Computed values

compound & space group & functional & ratio of the highest to the middle plasma frequency \\
\hline
BiLuLaO₂ & #12 & r²SCAN+rVV10 & 19.0 \\
ReWTe₂ & #6 & r²SCAN+rVV10 & 10.0 \\
Y₅C₂I₈ & #12 & r²SCAN+rVV10 & 8.2 \\
RhLaH₅ & #71 & r²SCAN+rVV10 & 9.4 \\